Calculated properties

crystal & space group & system & functional & remark & result \\
\hline
the reaction Rh(acac)(CO)2(g) + 1/2 CH3OH(g) → Rh(s) + Hacac(g) + 1/2 HCHO(g) + 2 CO(g) & - & Hacac: acetylacetone (enol), acac: acetylacetonate & rev-vdW-DF2 & this method missed its lab check, putting depositions too far uphill & electronic reaction energy 1.65 eV; reaction free energy with each gas at 1 bar (200 °C) 0.08 eV; reaction free energy with each gas at 1 bar (300 °C) -0.21 eV; reaction free energy with each gas at 1 bar (400 °C) -0.49 eV \\
an extra Ir atom in organosilicate glass (SiCOH) with one methyl group to each Si & - & mean over cells' lowest sites & r2SCAN+rVV10 on r2SCAN geometries & not checked against measurements; the glass is a bond-switching model & transition level above valence band (+1/0) 2.41 eV; transition level above valence band (0/-1) 3.66 eV \\
a 4-atom Ni cluster on bare Si(100), with buckled dimers (p(2×2)) & - & unreacted with the surface & r2SCAN+rVV10 & this method missed its lab check; an atom lies within the surface; may include a change of the surface itself; the lowest form lies wholly beneath the top layer; rests on an intact structure that is metastable against reacting with the surface; the flat form may be barely stable, or a saddle; the flat form isn't level & energy of the heaped or upright form less the flat-lying form 1.73 eV \\
hydroxylated monoclinic HfO2(-111), with 2.3 terminal OH and 2.3 bridging OH per nm² & - & O atom (bonded to C, and to Hf of the surface) of intact adsorbed COS, coverage 0.76 per nm² & PBEsol ΔSCF on r2SCAN+rVV10 geometries & its lab check passed, but had no case like this; at best metastable, as a reacted form is lower & core-level O 1s binding energy (from the vacuum level of the adsorbate-free surface, calibrated to one measured line) 537.02 eV; core-level O 1s binding-energy shift (relative to the substrate's own line) 1.67 eV \\
Ca-doped wurtzite ZnO with Ca on 25% of cation sites & - & (0001) film, in-plane biaxial strain +1%, a single quasi-random Zn$_{36}$Ca$_{12}$O$_{48}$ configuration, best (lowest) unconstrained path found for reversing P in 48 f.u. & PBEsol & not checked against measurements & switching barrier 38.3 meV per formula unit \\
the reaction N2H4* → NH2NH* + H* on Ru(0001) precovered with 2.9 CH2CHCH2 per nm² & - & 1.02 nm² cell & rev-vdW-DF2 & this method missed its lab check on clean surfaces' barriers; any barrier to entering the layer is left out & energy of the transition state relative to the gas-phase reactant -0.41 eV \\
1T-HfS$_2$ & - & $\mathrm{Gd_{Hf}}$ & HSE06 & - & distance from the Gd atom to its nearest neighbour, S (charge -1) 2.69 Å; displacement of the Gd atom from the lattice site (charge -1) 0.01 Å \\
β-Ga$_2$O$_3$ & C2/m, monoclinic & $\mathrm{Mn_{Ga}}$, charge -1, spin 5/2, on the Ga site with 6 O at a mean 2.00 Å, about Cs symmetry, nucleus: O with 3 Ga at 1.84 to 2.03 Å and 1 Mn at 2.25 Å, 2.25 Å from the atom with the most spin, mean of 3 alike & HSE06 & - & isotropic ¹⁷O hyperfine coupling a -7.86 MHz; axial ¹⁷O hyperfine coupling b (A∥ = a + 2b) -1.29 MHz; quadrupole coupling eQVzz/h of ¹⁷O 3.74 MHz; field-gradient asymmetry η 0.85; net spin on the atom (in its Voronoi cell) 0.044 electrons; net s spin on the atom (in its PAW sphere) 0.004 electrons \\
TMS-functionalized SiO$_2$(101) (α-cristobalite, 2.4 OTMS and 2.4 OH per nm²) & - & band of the umbrella of CH3 bonded to Si (5 modes per cell) at the reacting site after the step O-H* + SiMe3(NMe2) → O-SiMe3* + HNMe2, 1.6 nm² surface cell & rev-vdW-DF2 & such values missed their lab check in r2SCAN+rVV10; one of several forms of this termination; the product may have lower forms & harmonic wavenumber (intensity-weighted mean) 1235 cm-1 \\
non-crystalline In-Zn oxide of metal composition In:Zn = 5:1 & - & In atom (bonded to 6 O; 3.07 Å from the defect) at an O vacancy holding two H (charge 0; as two H on metals; the missing O was bonded to 3 In; nearest metals In at 1.8 Å, In at 2.3 Å, In at 2.4 Å, In at 3.1 Å and In at 3.3 Å) & r2SCAN & such values missed their lab check, which had only other elements; a learned potential made the glass & quadrupole coupling C_Q of ¹¹⁵In -151 MHz; field-gradient asymmetry η 0.88 \\
(001)-oriented SnF$_4$ surface & - & reaction Sn(CF3COO)2* + F* + CF3COOH(g) → Sn(CF3COO)3* + HF(g) at a top Sn atom (originally bonded to 6 F), 1.65 nm² supercell & rev-vdW-DF2//r2SCAN+rVV10 & not checked against measurements; a state may be metastable & reaction energy of the ligand's uptake 0.22 eV \\
a single Al adatom on Cu(100) under 3% of biaxial compression & - & - & transition-state theory on PBEsol with r2SCAN+rVV10's prefactor & not checked against measurements; the prefactor is assumed, and may be tenfold off & rate per path of exchange with a surface atom (25 °C) 0.018 s⁻¹; rate per path of exchange with a surface atom (100 °C) 15 s⁻¹; rate per path of exchange with a surface atom (250 °C) 33000 s⁻¹; rate per path of exchange with a surface atom (400 °C) 2.3e+06 s⁻¹ \\